First-principles data

r²SCAN+rVV10 run on hexagonal AlN (11-20) grown on orthorhombic BaSiN2 (010) finished: ideal work of separation = 0.547 J/m^2, shortest interatomic distance across the interface = 2.13 Å, interface dipole barrier = 2.09 eV
r²SCAN+rVV10 run on C15 PrMg2 (110) grown on bcc W (110) finished: ideal work of separation = 2.99 J/m^2, shortest interatomic distance across the interface = 2.71 Å, work function of PrMg2 minus that of W = -1.39 eV
r²SCAN+rVV10 run on 2L-Al2Si2O5(OH)4 (remark: this method failed a lab check: normal stiffness) finished: normal interface stiffness (Knn) = 94.7 GPa/nm
HSE06 with r²SCAN's spin-orbit shift run on PbI2/PtSeTe van der Waals heterostructure finished: computed bandgap of PtSeTe = 1.13 eV, computed bandgap of PbI2 = 2.54 eV
r²SCAN+rVV10 with HSE06 band edges run on orthorhombic ScAlN2 (110) [wurtzite (10-10)] on top of PbFCl-type LaSF (101), fit 3 finished: valence-band offset (ScAlN2 minus LaSF) = 0.659 eV, conduction-band offset (ScAlN2 minus LaSF) = 2.52 eV
DFT-r2SCAN run on a-Al2O3 covered by GaW (remark: a learned potential made the glass; this method failed a lab check: effective work function on HfO₂) finished: effective work function (EWF) = 4.11 eV
HSE06 + spin-orbit coupling run on Zn0.3125Cd0.6875Te–Hg0.25Zn0.25Cd0.5Te heterointerface (substrate: Zn0.375Cd0.625Te(001)) finished: conduction-band offset (Hg0.25Zn0.25Cd0.5Te minus Zn0.3125Cd0.6875Te) = -0.302 eV, valence-band offset (Zn0.3125Cd0.6875Te minus Hg0.25Zn0.25Cd0.5Te) = -0.160 eV, computed bandgap of Zn0.3125Cd0.6875Te = 1.40 eV, computed bandgap of Hg0.25Zn0.25Cd0.5Te = 0.942 eV
r²SCAN+rVV10 run on orthorhombic Sr2Ta2O7 (010) grown on cubic Rb2PbCl6 (110) finished: ideal work of separation = 0.169 J/m^2, shortest interatomic distance across the interface = 3.11 Å, interface dipole barrier = 0.306 eV
HSE06 + spin-orbit coupling run on InAs0.375Sb0.625/In0.5625Ga0.4375Sb on InAs0.375Sb0.625(001) (remark: a layer has next to no gap) finished: conduction-band offset (In0.5625Ga0.4375Sb minus InAs0.375Sb0.625) = 0.323 eV, valence-band offset (InAs0.375Sb0.625 minus In0.5625Ga0.4375Sb) = -0.151 eV, computed bandgap of InAs0.375Sb0.625 = -0.0267 eV, computed bandgap of In0.5625Ga0.4375Sb = 0.145 eV
r²SCAN+rVV10 run on fcc Au (100) grown on orthorhombic SrCaSi (001), fit 4 (remark: this method failed a lab check: work of separation) finished: ideal work of separation = 2.30 J/m^2
r²SCAN+rVV10 with HSE06 band edges run on Fm-3m Pb(110) on P3121 GaPO4(10-12) (remark: this method failed a lab check: a barrier's change between two metals on one substrate) finished: electron Schottky barrier = 2.86 eV, hole Schottky barrier = 3.86 eV
r²SCAN+rVV10 with HSE06 band edges run on rock-salt KH (110) on top of monoclinic Sb2AsS2 (20-1) finished: valence-band offset (KH minus Sb2AsS2) = -2.06 eV, conduction-band offset (KH minus Sb2AsS2) = 1.84 eV